{"compound": "exchange reaction MoO2Cl2(g) + SiH3N(CH3)2(g) → MoO2(N(CH3)2)Cl(g) + SiH3Cl(g)", "method": "r2SCAN-D4//ωB97X-D3(BJ)", "remark": "not checked against measurements", "enthalpy of the singlet transition state relative to the separated reactants at 298 K [kJ/mol]": 16.7}
{"compound": "2H-MoS2", "space_group": "P63/mmc", "system": "In on Mo's site", "method": "DD-RSH-CAM", "remark": "a lower state may be missing; this method missed its lab check", "charge-state transition level (0/-) referenced to the VBM [eV]": 0.43, "charge-state transition level (0/-) under the CBM [eV]": 1.03, "charge-state transition level (-/2-) referenced to the VBM [eV]": 1.01, "charge-state transition level (-/2-) under the CBM [eV]": 0.45}
{"compound": "(La, P) co-doped anatase TiO2 (1 La_Ti + 1 P_Ti in 8 f.u.)", "system": "most stable of the configurations tested, unstressed, P1 space group, axes in the ideal anatase setting with a ≤ b", "method": "PBEsol on r2SCAN+rVV10 geometries", "remark": "this method missed its lab check; the anatase cell is probably only metastable; the anatase cell is partly reconstructed", "electronic dielectric constant along a": 5.46, "ε∞ along b": 4.79, "c-axis electronic dielectric constant": 4.77}
{"compound": "SiH4 adsorbed at the bare (10-10) face of β-Si3N4", "system": "adsorbed as the whole molecule, 0.76 per square nanometre", "method": "RPA@PBEsol//r2SCAN+rVV10", "remark": "not checked against measurements; at best metastable, as a reacted form is lower in r2SCAN+rVV10", "adsorption energy, defined as E(adsorbate/surface) − E(surface) − E(free adsorbate) [eV]": -0.47}
{"compound": "amorphous mixed oxide of indium, gallium and zinc in the atomic proportions 2:1:2", "system": "O atom (of a hydroxyl; neighbours Zn at 2.03 Å (which has 5 O), Zn at 2.10 Å (4 O), In at 2.23 Å (5 O); H at 0.976 Å; 0.98 Å from the defect) at interstitial H (charge +1; as a hydroxyl; nearest metals Zn at 2.5 Å, Zn at 2.6 Å, In at 2.8 Å, Zn at 2.9 Å and Zn at 3.0 Å)", "method": "r2SCAN with a full core hole", "remark": "such values missed their lab check; a learned potential made the glass", "ΔE_onset (O K-edge XAS, relative to the same atom without the defect) [eV]": 2.40, "O K-edge absorption centroid shift relative to the same atom without the defect [eV]": 0.80}
{"compound": "monoclinic-phase HfO2(-111) with no adsorbates", "system": "reaction Hf(NEtMe)4 → Hf(NEtMe)3* + NEtMe* (dissociative adsorption), 1.31 nm² slab cell", "method": "rev-vdW-DF2//r2SCAN+rVV10", "remark": "not checked against measurements", "energy change on going from the separated reactants to the product [eV]": -2.71, "reaction energy ΔE, separated reactants → product, at the most favorable site found [eV]": -3.46}
{"compound": "substitutional nitrogen impurity (N_O) in amorphous InGaZnO4", "system": "O site with Zn–O = 1.91 Å and In–O = 2.09, 2.18, 2.27 Å before defect formation", "method": "r2SCAN", "remark": "a learned potential made the glass; not checked against measurements, and a related check on crystals missed; a single hole may be bound too weakly; one site in one model; the holes would rather be in the valence band", "charge-state transition level (+/0) under the CBM [eV]": 1.71, "charge-state transition level (+/0) referenced to the VBM [eV]": -0.17}
{"compound": "amorphous indium gallium oxide with an atomic In:Ga ratio of 1:2", "system": "Ga atom (neighbours O at 1.89, 1.91 and 2.02 Å; H at 1.79 Å; nearest metal In at 2.79 Å; 1.54 Å from the defect) at an O vacancy holding one H (charge -1; as H on metal; the missing O was bonded to 2 In and 1 Ga; nearest metals Ga at 1.5 Å, In at 2.0 Å, In at 2.4 Å, Ga at 3.0 Å and Ga at 3.4 Å)", "method": "LAK ΔSCF on r2SCAN geometries", "remark": "not checked against measurements; a learned potential made the glass; metals trap two of the electrons, and in HSE06 such forms are almost never as stable as charge +1; without the cell's charged background, about 0.2 eV higher per unit of positive charge", "Ga 2p core-level binding energy shift relative to the Ga average in the defect-free film [eV]": -0.56}
{"compound": "amorphous In-Ga-Zn oxide (In:Ga:Zn = 3:2:1)", "system": "In atom (bonded to 5 O; 3.97 Å from the defect) at an O vacancy holding one H (charge -1; as H on metal; the missing O was bonded to 3 In and 1 Ga; nearest metals Ga at 1.6 Å, In at 1.7 Å, In at 2.3 Å, In at 2.5 Å and Ga at 3.7 Å)", "method": "LAK on r2SCAN geometries", "remark": "such values missed their lab check, which had only other elements; a learned potential made the glass; it may ionize in a larger cell; metals trap two of the electrons, and in HSE06 such forms are almost never as stable as charge +1", "quadrupole coupling constant C_Q of ¹¹⁵In [MHz]": 209}
{"compound": "the aqueous cleavage of the B-N bond of B(OH)2-NHSiH3 (a cluster model of SiBN) by HF2⁻", "system": "3 further explicit waters, etchant at 1 mol/L, associative path", "method": "ωB97M-V/SMD//B3LYP-D4", "remark": "this method missed its lab check", "electronic energy of the reactant complex relative to the isolated reactants [kJ/mol]": -40.9, "ΔE_elec of TS1 (B–F formation, H transfer) vs. separated reactants [kJ/mol]": 10.2, "electronic energy of INT1 (adduct) relative to the isolated reactants [kJ/mol]": -18.0, "electronic energy of the second transition state (2 hydrogen transfers) with respect to the isolated reactants [kJ/mol]": 10.3, "electronic energy of the second intermediate (adduct) relative to the isolated reactants [kJ/mol]": -63.2, "electronic energy of TS3 (B-N bond cleavage) relative to the separated reactants [kJ/mol]": -41.9}
{"compound": "Ge–Ge bond cleavage in GeH(SiH3)2-GeH3 (SiGe cluster model) by H2O in aqueous solution", "system": "direct mechanism in pure water, no adduct, 3 extra explicit H2O", "method": "PBE0-D3(BJ)/SMD//B3LYP-D4", "remark": "this method missed its lab check; in ωB97M-V/SMD it lies below a neighboring minimum, so is no barrier from that side", "G_rel of the 2nd TS (H transfer, 25 °C, reference: reactants at infinite separation) [kJ/mol]": 156.6}
{"compound": "Al at the Rh(111)/β-Si3N4(0001) coincidence interface", "system": "one solute per 1.56 nm² of interface, lattice-matched at 25:3 surface cells with a 30° twist, mismatch strain of 2% and 2% taken up by Si3N4", "method": "r2SCAN", "remark": "this method missed its lab check; an idealized interface, with no sites tried inside the Si3N4; the host has moments that may be an artifact", "Rice-Wang change in work of separation per solute atom, solute on the Rh fracture surface (negative if embrittling) [eV]": 0.09, "segregation-induced change in ideal work of fracture per unit area, solute ending up on the Rh fracture surface [J m-2]": 0.01}